DFT results

Crystal	Symmetry	Case	Theory	Result
Nb₄Ta₃	I4/mmm, #139	-0.75% (110) biaxial strain	r2SCAN meta-GGA	lowest optical phonon at the zone centre (negative if imaginary) 35.34 cm⁻¹
Li₂K₂SSe	P4mm, #99	-	PBEsol on HSE06 bands+SOC	electron mobility at 300 K (mean over directions) 67.82 cm²/(V s); electron mobility at 300 K (in the basal plane) 67.51 cm²/(V s); electron mobility at 300 K (along c) 68.44 cm²/(V s)